First-principles data

Q: What does r2SCAN give for CaF2 (P42/mnm) (at 300 K)?
A: The cubic anharmonic force as a percentage of the harmonic force at classical thermal displacements is 22, the Γ_4ph as a percentage of Γ_total for heat-carrying phonons is 19 and the percent of lattice heat conduction due to interband phonon tunneling is 5.

Task: estimate the r2SCAN result for WMg2CaN4 (#31) (300 K).
Answer: cubic anharmonic force as a percentage of the harmonic force at classical thermal displacements 15, Γ_4ph as a percentage of Γ_total for heat-carrying phonons 3 and percent of lattice heat conduction due to interband phonon tunneling 1

Task: estimate the r2SCAN result for SrSi2B2O8 (#62) (300 K).
Answer: cubic anharmonic force as a percentage of the harmonic force at classical thermal displacements 12, Γ_4ph as a percentage of Γ_total for heat-carrying phonons 10 and percent of lattice heat conduction due to interband phonon tunneling 11

Task: estimate the r2SCAN result for ZnP (P-1) (at 300 K).
Answer: cubic anharmonic force as a percentage of the harmonic force at classical thermal displacements 21, Γ_4ph as a percentage of Γ_total for heat-carrying phonons 23 and percent of lattice heat conduction due to interband phonon tunneling 1

Task: estimate the r²SCAN+U result for Co4SrO8 (#12) (600 K).
Answer: cubic anharmonic force as a percentage of the harmonic force at classical thermal displacements 19, Γ_4ph as a percentage of Γ_total for heat-carrying phonons 9 and percent of lattice heat conduction due to interband phonon tunneling 6

Task: estimate the r2SCAN result for 2H-GaP (300 K).
Answer: cubic anharmonic force as a percentage of the harmonic force at classical thermal displacements 15, Γ_4ph as a percentage of Γ_total for heat-carrying phonons 19 and percent of lattice heat conduction due to interband phonon tunneling 0.00

Task: estimate the r2SCAN result for Zr2HfCa3N6 (#12) (300 K).
Answer: cubic anharmonic force as a percentage of the harmonic force at classical thermal displacements 11, Γ_4ph as a percentage of Γ_total for heat-carrying phonons 10 and percent of lattice heat conduction due to interband phonon tunneling 6

Task: estimate the r²SCAN+rVV10 result for ordered Ba0.8Ca0.2Se (#166) (600 K).
Answer: cubic anharmonic force as a percentage of the harmonic force at classical thermal displacements 28, Γ_4ph as a percentage of Γ_total for heat-carrying phonons 17 and percent of lattice heat conduction due to interband phonon tunneling 10

Task: estimate the r2SCAN result for Mg2OSe (#59) (600 K).
Answer: cubic anharmonic force as a percentage of the harmonic force at classical thermal displacements 21, Γ_4ph as a percentage of Γ_total for heat-carrying phonons 15 and percent of lattice heat conduction due to interband phonon tunneling 12

Task: estimate the r2SCAN result for Y3O8Se2Cl (#62) (300 K).
Answer: cubic anharmonic force as a percentage of the harmonic force at classical thermal displacements 15, Γ_4ph as a percentage of Γ_total for heat-carrying phonons 7 and percent of lattice heat conduction due to interband phonon tunneling 25

Q: What does r2SCAN give for Pt4Ti2HfSb4 (#121) (600 K)?
A: The cubic anharmonic force as a percentage of the harmonic force at classical thermal displacements is 21, the Γ_4ph as a percentage of Γ_total for heat-carrying phonons is 6 and the percent of lattice heat conduction due to interband phonon tunneling is 3.

Task: estimate the r²SCAN+U result for VSrSi2O6 (#15) (600 K).
Answer: cubic anharmonic force as a percentage of the harmonic force at classical thermal displacements 20, Γ_4ph as a percentage of Γ_total for heat-carrying phonons 11 and percent of lattice heat conduction due to interband phonon tunneling 16

Task: estimate the r²SCAN+rVV10 result for GaInMgTe4 (#82) (300 K).
Answer: cubic anharmonic force as a percentage of the harmonic force at classical thermal displacements 20, Γ_4ph as a percentage of Γ_total for heat-carrying phonons 9 and percent of lattice heat conduction due to interband phonon tunneling 1

Task: estimate the r2SCAN result for RuAlBa2O6 (#166) (600 K).
Answer: cubic anharmonic force as a percentage of the harmonic force at classical thermal displacements 21, Γ_4ph as a percentage of Γ_total for heat-carrying phonons 10 and percent of lattice heat conduction due to interband phonon tunneling 23

Q: What does r²SCAN+rVV10 give for AlAgTe2 (#31) (300 K)?
A: The cubic anharmonic force as a percentage of the harmonic force at classical thermal displacements is 22, the Γ_4ph as a percentage of Γ_total for heat-carrying phonons is 32 and the percent of lattice heat conduction due to interband phonon tunneling is 7.

Q: What does r²SCAN+U give for FeYTeO6 (#163) (600 K)?
A: The cubic anharmonic force as a percentage of the harmonic force at classical thermal displacements is 19, the Γ_4ph as a percentage of Γ_total for heat-carrying phonons is 6 and the percent of lattice heat conduction due to interband phonon tunneling is 11.